Crystal  Symmetry  Case  Functional  Remark  Result
elementary step *Hf(NH₃)I₂ → *Hf(NH₂)(HI)I on the Hf/N-terminated (100) surface of HfN  -  -  RPBE//rev-vdW-DF2  only an estimate, as no saddle converged  activation barrier from the adsorbed reactant 1.51 eV
initially clean Ir(100) after adsorption of 6.8 I atoms per nm²  -  reaction I(g) → I(surface), 1.18 nm² supercell  RPBE//r2SCAN+rVV10  r2SCAN+rVV10 missed its lab check  mean reaction energy (from zero up to this coverage) -2.19 eV
clean Mo(110) surface  -  one impact of a neutral 75 eV Ar atom, incidence angle 0° from the normal, aiming point displaced 0.1 Å from the centre of the widest gap between the outermost atoms, closest approach of the incident line 1.56 Å to one topmost Mo and 1.72 Å to another, substrate temperature 0 K  r2SCAN molecular dynamics  one trajectory, not a mean  kinetic energy of the atoms that stay (at the run's end, after 703 fs) 13.27 eV; gain in potential energy (at the run's end, after 703 fs) 19.30 eV; energy carried off by the damping that stands for the surrounding solid (at the run's end, after 703 fs) 40.26 eV
Re-substituted 2H-MoSe₂ (P63/mmc, 4.17% of Mo replaced, N_Re = 6.7×10²⁰ cm⁻³)  -  bulk layered structure, periodically repeated neutral impurities, r2SCAN+rVV10 lattice of the pure host, spin-orbit coupling not included  LAK on r2SCAN+rVV10 geometries  not checked against measurements  shift on doping of the lowest level into which the conduction band edge splits (majority spin) -0.074 eV; spectral weight of the lowest level into which the conduction band edge splits (majority spin) 68 %; shift on doping of the second-lowest level into which the conduction band edge splits (majority spin) 0.004 eV; spectral weight of the second-lowest level into which the conduction band edge splits (majority spin) 25 %
amorphous In-Ga oxide (In:Ga = 3:1)  -  In atom (bonded to 4 O; to 5 O without the defect; 3.89 Å from the defect) at interstitial H (charge -1; as a hydroxyl; nearest metals In at 2.6 Å, In at 2.6 Å, In at 2.9 Å, In at 3.2 Å and In at 3.5 Å)  r2SCAN meta-GGA  such values missed their lab check, which had only other elements; a learned potential made the glass; metals trap two of the electrons, and in HSE06 such forms are almost never as stable as charge +1  quadrupole coupling C_Q of ¹¹⁵In -265 MHz; field-gradient asymmetry η 0.45
the reaction CH3CH(CH3)OH* → CH3C(CH3)OH* + H* on Ru(0001) precovered with 2.9 tmm per nm²  -  1.02 nm² cell, tmm: trimethylenemethane  harmonic transition-state theory on RPBE//rev-vdW-DF2  may be too fast, as any rise to the separated fragments isn't counted; the reactant is unbound in this method, so this means little  log10 of the forward rate constant in s⁻¹ (200 °C) -20.1; log10 of the forward rate constant in s⁻¹ (300 °C) -14.8; log10 of the forward rate constant in s⁻¹ (400 °C) -11.1
Pt2Si  I4/mmm  free-standing 0.63 nm diameter [100] nanowire, 8 atoms per repeat, as Pt5Si3, 300 K, current along the wire  r2SCAN meta-GGA  not checked against measurements; partly reconstructed from the ideal cut  ballistic conductance (Fermi level shifted by -0.2 eV) 3.68 G₀; ballistic conductance (Fermi level shifted by -0.1 eV) 2.91 G₀; ballistic conductance (Fermi level shifted by +0.1 eV) 1.92 G₀; ballistic conductance (Fermi level shifted by +0.2 eV) 2.00 G₀
surface reaction AlCl₂* + CuI* → AlCl₂I* + Cu* on an Al/Cu-terminated η2-CuAl(001) slab in the b < c < a axis setting  -  -  harmonic transition-state theory on r2SCAN+rVV10//rev-vdW-DF2  the same calculation in rev-vdW-DF2 missed its lab check on barriers; the saddle is only one stage's, and another may be higher; DFT didn't follow the whole path  log10 of the forward rate constant in s⁻¹ (200 °C, per site at unit coverages) 7.0; log10 of the forward rate constant in s⁻¹ (300 °C, per site at unit coverages) 8.0; log10 of the forward rate constant in s⁻¹ (400 °C, per site at unit coverages) 8.6; log10 of the backward rate constant in s⁻¹ (300 °C, per site at unit coverages) 12.1
hafnia  Pca2₁  C-C pair (CO–CO), charge -1, spin 1/2, on the O site with 4 Hf at a mean 2.18 Å and the O site with 4 Hf at a mean 2.18 Å, about C1 symmetry, nucleus: C with 1 C at 1.48 Å and 4 Hf at 2.14 to 2.45 Å, part of the defect, 1.48 Å from the atom with the most spin  HSE06 hybrid DFT  the electron may be partly the host's own  isotropic ¹³C hyperfine coupling a -1.57 MHz; axial ¹³C hyperfine coupling b (A∥ = a + 2b) 17.8 MHz; net spin on the atom (in its Voronoi cell) 0.210 electrons; net s spin on the atom (in its PAW sphere) 0.003 electrons; net p spin on the atom (in its PAW sphere) 0.088 electrons
clean Al(111) surface  -  I atom (bonded to Si, and to Al of the surface; one of 2 alike) of intact adsorbed SiH2I2, adsorption density 0.91 nm⁻²  r2SCAN+rVV10  -  bond length I-Si 2.86 Å; bond length I-Al (to the surface) 2.75 Å; height above the adsorbate-free surface's top heavy atom 3.0 Å
BaTiO₃ (perovskite, 8 f.u. cell, 6 Ca in place of Ba, 6 Zr in place of Ti)  -  single quasirandom supercell relaxed to zero stress, Cc, pseudocubic axes ordered a ≤ b ≤ c  DFT (PBEsol)  not checked against measurements  lattice constant a 3.995 Å; lattice constant b 3.995 Å; lattice constant c 4.029 Å; volume per formula unit 64.30 Å³
the reaction Ti(N(CH3)2)3(Cp)* → Ti(N(CH3)2)2(Cp)* + N(CH3)2* on Si-terminated TiSi(210) (axes b < c < a)  -  -  RPBE//rev-vdW-DF2  -  energy of the transition state relative to the gas-phase reactant 1.41 eV
AlN(10-10), with one NH2 on each top Al and one H on each top N  -  band of the antisymmetric Si-C stretch of CH3 bonded to Si (mixed with the rock of CH3 bonded to Si; 2 modes per cell) at the reacting site after the step N-H* + SiMe3(NMe2) → N-SiMe3* + HNMe2, 0.9 nm² cell  DFT (PBEsol)  the product may have lower forms  mean length of the stretching bonds 1.881 Å
α-cristobalite SiO₂(101) surface with a single-silanol density of 4.9 nm⁻²  -  reaction O-Co(C5H5)* + N2H4 → O-Co(NHNH2)* + CpH (co-reactant's ligand exchange; following O-H* + CoCp2 → O-Co(C5H5)* + CpH; the grafted Co is bonded to one O and one OH of the surface), 1.63 nm² supercell  ωB97M-V//r2SCAN+rVV10  r2SCAN+rVV10 missed its lab check on barriers; a lower path may exist; a spin crossing wasn't calculated; its electronic state is in doubt; other bonds change too; the reference surface isn't in its lowest form  overall barrier (largest rise from any state to a later one, desorption included) 2.31 eV
amorphous In-Ga-Zn-O (In:Ga:Zn = 1:1:2)  -  Ga atom (with a share of the trapped electrons; neighbours O at 1.86, 1.87 and 1.95 Å; nearest metal In at 2.58 Å; 2.98 Å from the defect) at interstitial H (charge -1; as a hydroxyl; nearest metals Zn at 2.5 Å, Ga at 2.5 Å, Zn at 2.6 Å, Ga at 2.7 Å and Zn at 2.8 Å)  LAK ΔSCF on r2SCAN geometries  not checked against measurements; a learned potential made the glass; metals trap two of the electrons, and in HSE06 such forms are almost never as stable as charge +1; includes a lasting rearrangement of the glass; without the cell's charged background, about 0.2 eV higher per unit of positive charge  core-level Ga 2p binding-energy shift (relative to its element's mean in the defect-free film) -0.57 eV
second intermediate in the aqueous cleavage of the Si-N bond of SiF2-NH in the ring SiF2NH(SiH2NH)3 (a cluster model of silicon nitride) by water (helped by H3PO4)  -  3 further explicit waters, etchant at 1 mol/L, associative path; at this point: adduct  B3LYP-D4/C-PCM  -  Si-N distance (bond to the leaving group) 1.842 Å; Si-O distance (new bond) 1.753 Å; angle between the new bond and the bond to the leaving group 92 degrees